Calculated properties

Within r²SCAN+rVV10, YAl$_{3}$V$_{4}$O$_{16}$ (R$\bar{3}$) (no spin) is found to have a formation energy of -2.83 eV per atom.
Within DFT-r2SCAN, Ag$_{3}$Nb$_{4}$O$_{12}$ (R$\bar{3}$) is found to have a density of 5.94 g/cm³, an energy above competing phases of 46 meV/atom, a cohesive energy of 5.74 eV/atom and a states at Fermi level of 0.40 per eV per atom.
Within DFT-r2SCAN, Li$_{2}$CaTiO$_{4}$ (Pnma) is found to have a depth of the self-trapped electron's level of 2.50 eV, an electron self-trapping energy of 1.18 eV and a depth of the level of an electron self-trapped on Ti of 2.50 eV.
monoclinic lead tellurite(001) surface was studied in DFT-r2SCAN, where its surface energy equals 0.17 J/m².
Within DFT-HSE06, BaCa$_{4}$S$_{5}$ (I4/mmm) is found to have a computed band gap of 3.15 eV.
Within r²SCAN+rVV10, CdInAsTe (R3m) is found to have a bulk modulus of 50 GPa.
Ir6BeGa4Al (P4mm) was studied in DFT-r2SCAN, where its shear modulus equals 111 GPa and its Young's modulus equals 292 GPa.
Within DFT-r2SCAN, TlLuO$_{2}$(0001) surface (R$\bar{3}$m) is found to have an ionization potential of 4.95 eV.
Within DFT-r2SCAN, Co$_{2}$GaSb(100) surface (C2/m) is found to have an adsorption energy of whole CH4 in r2SCAN of -0.29 eV.
Within DFT-r2SCAN, the (110) surface of MnNi3Al4 (Cmmm) is found to have a surface energy of 1.79 J/m².
Within DFT-r2SCAN, Mg$_{6}$Ti$_{9}$N$_{16}$ (R$\bar{3}$m) is found to have a bulk modulus of 207 GPa.
Within r²SCAN+rVV10, the (110) surface of Li3Al3Sb4 (P-42m) is found to have an ionization potential of 4.23 eV.
Th$_{3}$CO$_{4}$ (R$\bar{3}$m) was studied in DFT-r2SCAN, where its density equals 10.06 g/cm³, its energy above competing phases equals 33 meV/atom and its cohesive energy equals 7.82 eV/atom.
BiBO$_{3}$ (bismuth orthoborate) (P2$_{1}$/c) was studied in DFT-r2SCAN, where its density equals 6.80 g/cm³, its energy above competing phases equals 6 meV/atom and its cohesive energy equals 5.38 eV/atom.
A neutral O monovacancy in KSr$_{3}$Ir$_{2}$Ta$_{2}$O$_{12}$ (Pn$\bar{3}$) was studied in DFT-r2SCAN, where its change of the net moment by a vacancy equals -0.10 μB.
Within DFT-r2SCAN, Bi$_{3}$GeVMoO$_{12}$(010) surface (Cc) is found to have an ionization potential of 7.52 eV.
Within DFT-r2SCAN, Mg2Ni2Ir11Cu3Zn2 (Pmm2) is found to have a formation energy of -0.09 eV per atom.
Within DFT-r2SCAN, Pt$_{15}$Zn$_{13}$Al$_{4}$ (P4mm) is found to have a density of 14.16 g/cm³, an energy above competing phases of 37 meV/atom, a cohesive energy of 4.41 eV/atom and a states at Fermi level of 0.25 per eV per atom.
Mn2Ni3Ga (C2/m) was studied in DFT-r2SCAN, where its bulk modulus equals 160 GPa.
SbSe$_{2}$ (Cmc2$_{1}$) was studied in r²SCAN+rVV10, where its formation energy equals -0.24 eV per atom.
Pb$_{2}$Mn$_{5}$O$_{12}$ (P$\bar{1}$) was studied in r²SCAN+U+rVV10, where its formation energy equals -1.75 eV per atom.
Within DFT-HSE06, Pb$_{15}$RhS$_{32}$ (C2) is found to have a volume of 23.8 Å³ per atom.
Ta$_{7}$V$_{3}$O$_{20}$(112) surface (Cmmm) was studied in DFT-r2SCAN (remark: may be polar), where its surface energy equals 1.55 J/m².
Within DFT-r2SCAN, CsIr$_{8}$Zn$_{2}$Al$_{4}$As$_{2}$ (P4/mmm) is found to have a computed band gap of 0.00 eV.
HgAl2Te4 (I-4) was studied in r²SCAN+rVV10, where its shear modulus equals 18 GPa and its Young's modulus equals 47 GPa.
ZnAl$_{2}$SnAs$_{4}$(102) surface (I$\bar{4}$2m) was studied in the study of adsorption in HSE06+D4 (starting from r²SCAN's structures), where its adsorption energy of H by HSE06+D4 equals -0.17 eV.
KNbO3 (Amm2) was studied in r²SCAN, without spin-orbit coupling, at 300 K, where its density-of-states mass of the electrons equals 0.61 mₑ and its density-of-states mass of the holes equals 4.47 mₑ.
tetragonal Cu$_{3}$AsS$_{4}$ was studied in HSEsol, where its net magnetic moment equals 0.00 μB per atom.
Within r²SCAN+rVV10, Na$_{2}$Sr$_{3}$NdCuZn$_{4}$Si$_{5}$ (R3m) is found to have a shear modulus of 35 GPa and a Young's modulus of 84 GPa.
Within DFT-PBEsol, Re$_{5}$IrAl$_{7}$ (I4mm) is found to have a computed band gap of 0.00 eV.
Within DFT-r2SCAN, Mn$_{5}$Si$_{2}$ (P4$_{1}$2$_{1}$2) is found to have a formation energy of -0.24 eV per atom.
Within DFT-r2SCAN, BaFe3CuAs3 (Pccm) is found to have a shear modulus of 33 GPa and a Young's modulus of 84 GPa.